Simulation summary

wolframite-type GaTaO₄ by DD-r2SCANH with spin-orbit coupling -> smallest vertical gap relative to the band gap Eg, both from DD-r2SCANH 0.20 eV
Cs₂LiScI₆ (R3̄m) by DD-r2SCANH with spin-orbit coupling -> smallest vertical gap relative to the band gap Eg, both from DD-r2SCANH 0.00 eV
Ag₂VO₄ (C2/m) by DD-r2SCANH with spin-orbit coupling -> smallest vertical gap relative to the band gap Eg, both from DD-r2SCANH 0.15 eV
Mg₂SiSe₄ (I4̄2m) by DD-r2SCANH with spin-orbit coupling -> smallest vertical gap relative to the band gap Eg, both from DD-r2SCANH 0.18 eV